Calculated properties

r2SCAN predicts that orthorhombic Nb₂FeB₂ (Immm) has an interband ε_2 at 0.5 eV of 53, an interband ε_2 at 0.75 eV of 43, an interband ε_2 at 1 eV of 39, an interband ε_2 at 1.25 eV of 33, an interband ε_2 at 1.5 eV of 25 and an interband ε_2 at 2 eV of 20.

r2SCAN gives orthorhombic ZnPtRh₂O₆ (Cmmm) an interband ε_2 at 3 eV of 6.9 and an interband ε_2 at 5 eV of 7.6.

r2SCAN gives tetragonal Ba₂Ir₃ZnSn₄ (P4̄m2) an interband ε_2 at 3 eV of 7.3 and an interband ε_2 at 5 eV of 6.7.

r2SCAN predicts that hexagonal SrRh₆SiP₃ (P6̄m2) has an interband ε_2 at 0.5 eV of 53, an interband ε_2 at 0.75 eV of 30, an interband ε_2 at 1 eV of 25, an interband ε_2 at 1.25 eV of 18, an interband ε_2 at 1.5 eV of 22 and an interband ε_2 at 2 eV of 21.

r2SCAN gives rhombohedral Ti₅Al₂C₂N (R3̄m) an interband ε_2 at 3 eV of 15 and an interband ε_2 at 5 eV of 12.

r2SCAN predicts that orthorhombic W₃BC (Cmcm) has an interband ε_2 at 3 eV of 16 and an interband ε_2 at 5 eV of 12.

r2SCAN predicts that rhombohedral Ba₂CaGa₂ (R3̄m) has an interband ε_2 at 0.5 eV of 24, an interband ε_2 at 0.75 eV of 19, an interband ε_2 at 1 eV of 18, an interband ε_2 at 1.25 eV of 19, an interband ε_2 at 1.5 eV of 22 and an interband ε_2 at 2 eV of 14.

r2SCAN predicts that rhombohedral ordered Mg₀.₅Zn₀.₅In (R3̄m) has an interband ε_2 at 3 eV of 7.0 and an interband ε_2 at 5 eV of 1.2.